{"compound": "monoclinic AcLaTl2Se2S2", "space_group": "P2/m", "system": "+2.25% [010]/[100] shear strain", "method": "SevenNet-l3i5 (machine-learned potential)", "strain energy per atom [meV per atom]": 1.009, "τ [GPa]": 0.443}
{"compound": "monoclinic ordered Cs0.2K0.4Rb0.4F", "space_group": "C2/m", "system": "-3% [001] uniaxial strain", "method": "PBEsol", "strain energy per atom [meV per atom]": 1.680, "uniaxial tensile stress (negative in compression) [GPa]": -0.799}
{"compound": "zinc-blende cadmium sulfide", "space_group": "F-43m", "system": "-1% [001] uniaxial strain", "method": "PBEsol", "strain energy per atom [meV per atom]": 0.237, "uniaxial tensile stress (negative in compression) [GPa]": -0.289}
{"compound": "monoclinic RbNaMgO2", "space_group": "C2/c", "system": "biaxially strained by +3% in the (001) plane", "method": "AM05", "strain energy per atom [meV per atom]": 7.623, "average in-plane stress (tensile positive) [GPa]": 2.391}
{"compound": "trigonal ordered WSe1.5Te0.5", "space_group": "P3m1", "system": "biaxially strained by +1.5% in the (0001) plane", "method": "r2SCAN+rVV10", "strain energy per atom [meV per atom]": 6.484, "average in-plane stress (tensile positive) [GPa]": 3.104}
{"compound": "monoclinic KTl2TaO4", "space_group": "Cm", "system": "biaxially strained by -0.5% in the (001) plane", "method": "PBEsol", "strain energy per atom [meV per atom]": 0.167, "average in-plane stress (tensile positive) [GPa]": -0.258}
{"compound": "monoclinic YScAl2N4", "space_group": "P2/m", "system": "biaxially strained by +1.2% in the (001) plane", "method": "r²SCAN", "strain energy per atom [meV per atom]": 4.730, "average in-plane stress (tensile positive) [GPa]": 6.087}
{"compound": "monoclinic Li5CuO4", "space_group": "C2/m", "system": "biaxially strained by -0.5% in the (100) plane", "method": "PBEsol+U", "strain energy per atom [meV per atom]": 0.221, "average in-plane stress (tensile positive) [GPa]": -0.740}